Simulation summary

Task: estimate the r2SCAN meta-GGA result for orthorhombic Nb<sub>2</sub>Ni<sub>5</sub> (space group Ibam).
Answer: modulus of rigidity (G) 74 GPa and Young's modulus 201 GPa

Task: estimate the HSE06 hybrid DFT result for BaTh(PO4)2 (space group C2/c).
Answer: computed direct gap E<sub>g</sub>^dir 7.50 eV

Q: What does r²SCAN+U give for orthorhombic Co<sub>2</sub>As<sub>2</sub>O<sub>5</sub> (space group Pccn)?
A: The volume per atom is 12.0 Å^3/atom.

Q: What does r2SCAN meta-GGA give for the (001) surface of Cs16MgHg7I8Br24 (space group Cm)?
A: The surface energy γ is 0.07 J m⁻².